Calculated properties

rhombohedral F6 Ir1 Na1 [R-3m, #166]
functional: SevenNet-0 (machine-learned potential)
C11: -14.64 GPa
C12: 62.03 GPa
C13: 20.69 GPa
C33: 44.32 GPa
C44: -2.29 GPa

trigonal Au5 Bi1 Sn4 [P3m1, #156]
functional: PET-OMAD-S (machine-learned potential)
C11: 75.14 GPa
C12: 75.72 GPa
C13: 64.74 GPa
C33: 85.33 GPa
C44: 6.72 GPa

SrNiCl6 [R-3]
functional: LDA+U
C11: 70.11 GPa
C12: 47.25 GPa
C13: 37.21 GPa
C33: 73.90 GPa
C44: 11.18 GPa

tetragonal As2 Co5 Y2 [P4/mmm, #123]
functional: r2SCAN meta-GGA
remark: doubtful
C11: 155.2 GPa
C12: 41.27 GPa
C13: 96.71 GPa
C33: 113.0 GPa
C44: 49.08 GPa
orbital magnetic moment of the most magnetic element: 0.042 μB

rhombohedral Au6 Si1 [R-3m, #166]
functional: SevenNet-l3i5 (machine-learned potential)
C11: 121.5 GPa
C12: 152.9 GPa
C13: 108.9 GPa
C33: 117.8 GPa
C44: -21.03 GPa

tetragonal Bi1 P1 Pd12 Y2 [I4/mmm, #139]
functional: SevenNet-0 (machine-learned potential)
C11: 109.4 GPa
C12: 154.1 GPa
C13: 89.75 GPa
C33: 144.3 GPa
C44: 26.96 GPa

Au4Ge [P4/nbm]
functional: PET-OMAD-S (machine-learned potential)
C11: 189.0 GPa
C12: 118.0 GPa
C13: 111.4 GPa
C33: 119.0 GPa
C44: -20.82 GPa

Rb3TcH6 [Fm-3m]
functional: PET-OMat-S (machine-learned potential)
C11: 43.56 GPa
C12: 4.82 GPa
C44: -8.67 GPa

hexagonal Al3 Fe2 Rh1 Ta3 [P-62m, #189], in the Hf3RhFe2Al3 lattice
functional: MACE-MPA-0 (machine-learned potential)
C11: 179.2 GPa
C12: 84.53 GPa
C13: 121.3 GPa
C33: 111.3 GPa
C44: 86.03 GPa

tetragonal Au1 Ga2 Ni1 Zn4 [P4/mmm, #123]
functional: SevenNet-l3i5 (machine-learned potential)
remark: doubtful: the cell is unstable against strain in DFT
C11: 84.71 GPa
C12: 86.56 GPa
C13: 81.15 GPa
C33: 188.0 GPa
C44: 17.83 GPa

PbPo [F-43m]
functional: PET-MAD-S 1.6 (machine-learned potential)
remark: doubtful: the cell is unstable against strain in DFT
C11: 24.92 GPa
C12: 23.06 GPa
C44: -3.49 GPa

PuSe [Pm-3m]
functional: HSE06 hybrid DFT
remark: doubtful
C11: 51.88 GPa
C12: 74.82 GPa
C44: 26.82 GPa

Sr2SnGeP4 [I-4]
functional: MACE-MPA-0 (machine-learned potential)
remark: doubtful: the cell is unstable against strain in DFT
C11: 110.1 GPa
C12: 55.70 GPa
C13: 36.04 GPa
C33: 49.65 GPa
C44: 11.67 GPa

trigonal Au5 Cu4 Ge2 Sb1 [P3m1, #156]
functional: PET-OMat-S (machine-learned potential)
C11: 71.87 GPa
C12: 150.3 GPa
C13: 84.40 GPa
C33: 92.35 GPa
C44: 1.79 GPa

tetragonal As1 Cu2 Ga1 Se4 [I-4, #82]
functional: PET-OMat-S+D3(BJ) (machine-learned potential)
C11: 72.40 GPa
C12: 60.14 GPa
C13: 58.93 GPa
C33: 81.15 GPa
C44: -33.47 GPa

tetragonal Au3 Ta5 [P4/mmm, #123], in the Zr5Au3 lattice
functional: MACE-MPA-0 (machine-learned potential)
C11: 75.39 GPa
C12: 67.04 GPa
C13: 87.88 GPa
C33: 70.48 GPa
C44: -98.09 GPa

cubic Pd3 Sn1 [Fm-3m, #225]
functional: PET-OMat-S (machine-learned potential)
remark: doubtful: the cell is unstable against strain in DFT
C11: 130.3 GPa
C12: 154.1 GPa
C44: 71.05 GPa

CrMn2Fe [Fm-3m]
functional: r2SCAN meta-GGA
remark: doubtful: the cell is unstable against strain in DFT
C11: 20.92 GPa
C12: 47.97 GPa
C44: -39.76 GPa

hexagonal Pd6 Ti1 Y2 [P6/mmm, #191]
functional: MACE-MPA-0 (machine-learned potential)
C11: 158.8 GPa
C12: 161.8 GPa
C13: 58.32 GPa
C33: 110.8 GPa
C44: -3.10 GPa

rhombohedral Hg1 Pb3 S3 Se1 [R3m, #160]
functional: PET-OMAD-S (machine-learned potential)
C11: 30.26 GPa
C12: 90.38 GPa
C13: 46.55 GPa
C33: 78.36 GPa
C44: -31.07 GPa

rhombohedral Ba2 O6 Sb1 Tl1 [R-3, #148]
functional: PET-OMAD-S (machine-learned potential)
remark: doubtful: the cell is unstable against strain in DFT
C11: 152.4 GPa
C12: 131.6 GPa
C13: 79.20 GPa
C33: 196.9 GPa
C44: 25.37 GPa

tetragonal Pb1 Se2 Zn1 [I-42d, #122]
functional: PET-OMAD-S (machine-learned potential)
C11: 97.52 GPa
C12: 55.29 GPa
C13: 34.74 GPa
C33: 22.19 GPa
C44: 10.34 GPa

PtAgCuAl5 [P3m1]
functional: MACE-MPA-0 (machine-learned potential)
C11: 141.2 GPa
C12: 100.8 GPa
C13: 62.64 GPa
C33: 124.1 GPa
C44: 12.29 GPa

tetragonal CSe2 (carbon diselenide) [P42/mnm, #136], under 4 GPa pressure
functional: optB88-vdW
C11: 28.99 GPa
C12: 30.48 GPa
C13: 22.24 GPa
C33: 37.50 GPa
C44: 10.19 GPa

trigonal O8 Sc1 Te2 Tl1 [P-3m1, #164]
functional: MACE-MPA-0 (machine-learned potential)
C11: 52.32 GPa
C12: 72.33 GPa
C13: 14.52 GPa
C33: 28.66 GPa
C44: 13.55 GPa

cubic Br6 Ge1 Sr1 [Fm-3m, #225]
functional: PBEsol+D3(BJ)-ATM
C11: 60.01 GPa
C12: 4.09 GPa
C44: -0.08 GPa

MoAl2 [I4/mmm], on the lattice of CoAl2
functional: EAM (force field)
remark: doubtful: it relaxed to a cell whose proportions differ from the given one's by over 8%
C11: 139.3 GPa
C12: 142.8 GPa
C13: 124.5 GPa
C33: 236.4 GPa
C44: 44.90 GPa

tetragonal B1 N1 Pb1 Pd1 [P4/nmm, #129]
functional: PET-OMat-S (machine-learned potential)
C11: 148.7 GPa
C12: 87.33 GPa
C13: 60.26 GPa
C33: 89.73 GPa
C44: -249.9 GPa

tetragonal F1 I1 K1 [I4/mmm, #139]
functional: PET-MAD-S 1.6 (machine-learned potential)
C11: 38.66 GPa
C12: 6.20 GPa
C13: 13.44 GPa
C33: 73.48 GPa
C44: -1.39 GPa

trigonal Mg1 Pb1 Se3 Zn1 [P3m1, #156]
functional: PET-OMat-S (machine-learned potential)
C11: 46.30 GPa
C12: 36.40 GPa
C13: 27.54 GPa
C33: 66.31 GPa
C44: -32.99 GPa

cubic Os2 Pu1 [Fd-3m, #227]
functional: SevenNet-0 (machine-learned potential)
C11: 272.1 GPa
C12: 257.0 GPa
C44: -13.17 GPa

rhombohedral Al4 Pt1 Rh3 [R-3m, #166]
functional: PET-OMat-S (machine-learned potential)
C11: 274.0 GPa
C12: 164.5 GPa
C13: 121.1 GPa
C33: 315.2 GPa
C44: 13.22 GPa